Co8O2(AsO6)(AsO4)2 (P-1) / r2SCAN+U / volume: 10.8 Å³ per atom